DFT results

1. interstitial H near the interface of amorphous Hf0.5Zr0.5O2 on amorphous SiO2, 0.1 Å into the amorphous Hf0.5Zr0.5O2 from interface 1, bonded to 1 O at charge +1, bonded to 1 Hf at charge -1: DFT-HSE06 (remark: one site in one model; a metastable level; includes a wider rearrangement of the stack; not converged with the cell's size; this method missed its lab check) transition level above valence band of amorphous Hf0.5Zr0.5O2 (0/-1) 1.78 eV, transition level below conduction band of amorphous Hf0.5Zr0.5O2 (0/-1) 3.53 eV, transition level above valence band of amorphous SiO2 (0/-1) 2.56 eV, transition level below conduction band of amorphous SiO2 (0/-1) 4.92 eV